DFT results

According to r2SCAN ΔSCF on r2SCAN+rVV10 geometries, a surface Cu atom (bonded to O, and to Cl of the adsorbate; 0.8 Å below the adsorbate-free surface's top heavy atom; one of 2 alike) beside reacted Si2Cl6 (split into Cl4Si2 (on Cu and O) and 2 × Cl (on Cu)) on bare Cu2O(111) (coverage 0.81 per nm²) (remark: its lab check passed, but had no case like this; another termination may be more stable; the surface is metastable, as it has a lower form; other products may be lower; less sure for a transition metal in a compound) has a Cu 2p3/2 binding energy shift relative to the substrate peak of 0.09 eV, a ΔBE_initial(Cu 2p3/2) vs. substrate peak of -0.22 eV and a core-hole screening contribution to the Cu 2p3/2 BE shift relative to the substrate signal of 0.31 eV.